Zn(C2H5)2 on Mo(110) at an initial Cp coverage of 2.3 nm⁻², 1.75 nm² cell
functional: RPBE//rev-vdW-DF2
remark: the same calculation in rev-vdW-DF2 missed its lab check on clean surfaces
adsorbate binding energy (negative = attractive): 0.29 eV

CH3OH adsorbate on Ir(211) precovered with ethylcyclopentadienyl at an areal density of 1.6 nm⁻², 1.82 nm² cell
functional: r2SCAN+rVV10//rev-vdW-DF2
remark: the same calculation in rev-vdW-DF2 missed its lab check on clean surfaces
adsorbate binding energy (negative = attractive): -0.94 eV

CF4 adsorbed on bare monoclinic HfO2(001), coverage 0.95 per nm², intact
functional: rev-vdW-DF2//r2SCAN+rVV10
remark: not checked against measurements; the surface is metastable, as it has a lower form
electronic adsorption energy ΔE_ads, exothermic negative: -0.21 eV

GaMe3 adsorbed on bare Si(111), with adatoms and rest atoms (2×2), coverage 0.65 per nm², intact
functional: r2SCAN+rVV10
remark: this method missed its lab check; at best metastable, as a reacted form is lower in r2SCAN+rVV10
electronic adsorption energy ΔE_ads, exothermic negative: -1.03 eV

SiCl4 adsorbate on Si-terminated Mo3Si(110) bearing 8.9 O atoms nm⁻², 1.35 nm² cell
functional: r2SCAN+rVV10//rev-vdW-DF2
remark: the same calculation in rev-vdW-DF2 missed its lab check on clean surfaces; the layer has a lower arrangement that the search missed
adsorbate binding energy (negative = attractive): -0.52 eV
change in adsorbate binding energy from the clean surface (positive = weakened, negative = strengthened): -0.04 eV

AlClI2* on Al/Co-terminated CoAl(110) precovered with 6.6 Cl*/nm², 0.91 nm² cell
functional: RPBE//rev-vdW-DF2
remark: the same calculation in rev-vdW-DF2 missed its lab check on clean surfaces; the layer rearranges into a higher form than its reference, and a lower one may exist
adsorbate binding energy (negative = attractive): 0.74 eV

Sn(NMe2)4 adsorbed on hydroxylated wurtzite ZnO(0001), with 5.6 bridging OH per nm², coverage 0.92 per nm², intact
functional: r2SCAN+rVV10
remark: not checked against measurements; the slab has an unscreened polarization field; a bond of the surface opens
electronic adsorption energy ΔE_ads, exothermic negative: -2.88 eV

H2 adsorbate on Ru(10-15) precovered with acetylacetonate (acac) at an areal density of 2.4 nm⁻², 1.69 nm² cell, acac: acetylacetonate
functional: rev-vdW-DF2
remark: this method missed its lab check on clean surfaces; it may split as it lands
adsorbate binding energy (negative = attractive): -0.51 eV